Calculations on BaZnCl$_{4}$ (Pbcn) with r²SCAN+rVV10 yield a bulk modulus of 29 GPa.

With r2SCAN, we obtain for CuP$_{4}$N$_{7}$ (Pmn2$_{1}$) a bulk modulus of 137 GPa.

Calculations on LaPdPt2Al2 (P-3m1) with r2SCAN yield a bulk modulus of 124 GPa.

With r2SCAN, we obtain for Ag$_{4}$Zn$_{5}$ (I4/mmm) a bulk modulus of 104 GPa.